| crystal | symmetry | case | method | remark | heat of formation [eV atom⁻¹] | expt. |
|---|---|---|---|---|---|---|
| ordered MgGe0.5Si0.5N2 | Pc | - | LDA | doubtful: it includes the strain energy of another functional's geometry | -1.20 | - |
| Hf2ZrAl | Pmm2 | - | LDA | doubtful: it includes the strain energy of another functional's geometry | -0.16 | - |
| SnCuO2 (tin copper oxide) | P4mm | - | PBE+D3(BJ) | - | -0.78 | - |
| Ge4Sn | Imm2 | - | GGA-PBEsol | - | 0.03 | - |
| YScN2 (yttrium scandium nitride) | P3m1 | - | GGA-PBE | doubtful: it includes the strain energy of another functional's geometry | -1.75 | - |
| ordered Hf0.5Zr0.5SeTe | Pm | two-dimensional crystal, number of layers: 1 | PET-MAD-S 1.6 (machine-learned potential) | doubtful: it includes the strain energy of another functional's geometry | -1.27 | - |
| orthorhombic tridymite (silicon(IV) oxide) | C2221 | - | GGA-PBE | - | -2.78 | SiO2 (α-quartz, P3121): formation enthalpy = -910.4 kJ/mol (single crystal, 298 K) |
| ordered In0.5Ga0.5Se | R3m | two-dimensional crystal, number of layers: 1 | PET-OMat-S (machine-learned potential) | doubtful: it includes the strain energy of another functional's geometry | -0.53 | - |
| Ge2Sc2Se5 | P-3m1 | two-dimensional crystal, number of layers: 1 | rev-vdW-DF2 | - | -1.00 | - |
| In3AsP2 | P4mm | - | GGA-PBE | - | -0.02 | - |
| La2Ni2Pd2Zn3Ge3 | P-3m1 | - | GGA-PBEsol | - | -0.53 | - |
| FeCl3 (iron trichloride) | P312 | - | rev-vdW-DF2 | - | -0.83 | FeCl3 (R-3): formation enthalpy = -399.49 kJ/mol (298.15 K) |